{"formula": "TiNb5Ga2C2", "sg": "Amm2, #38", "case": "lattice fixed to that of Zr5TiGa2C2", "xc": "AM05", "density of states N(E) averaged over approximately E_F ± 0.2 eV [states/eV per atom]": 0.544}
{"formula": "MgCu5", "sg": "P-62m", "xc": "SCAN", "density of states N(E) averaged over approximately E_F ± 0.2 eV [states/eV per atom]": 0.286}
{"formula": "Pt2CuAl4", "sg": "R-3m, #166", "xc": "DFT (PBEsol)", "density of states N(E) averaged over approximately E_F ± 0.2 eV [states/eV per atom]": 0.313}
{"formula": "Sc2FeRu3C2P2", "sg": "Cm, #8", "case": "(100)-plane biaxial strain: +1.6%", "xc": "DFT (PBEsol)", "density of states N(E) averaged over approximately E_F ± 0.2 eV [states/eV per atom]": 0.394, "E(ε) − E(0) [meV/atom]": 5.257, "average in-plane stress (σ_xx + σ_yy)/2 (tensile > 0) [GPa]": 4.211}